[DFT (PBEsol)] isolated Al adatom on strained Rh(111) (in-plane εxx = εyy = −3%): distance to the nearest Rh atom (at the easiest hop's saddle) = 2.36 Å, height above the clean surface's outermost atom (at the easiest hop's saddle) = 1.94 Å, Bader charge (at the easiest hop's saddle) = 1.13 e, magnitude of its Hirshfeld spin moment (at the easiest hop's saddle) = 0.00 μB
[DFT (PBEsol)] isolated W adatom on one Rh layer pseudomorphic with Cu(111) (remark: the added element's arrangement is assumed): distance to the nearest Rh atom (at the easiest hop's saddle) = 2.28 Å, height above the clean surface's outermost atom (at the easiest hop's saddle) = 1.90 Å, Bader charge (at the easiest hop's saddle) = 0.76 e, magnitude of its Hirshfeld spin moment (at the easiest hop's saddle) = 0.00 μB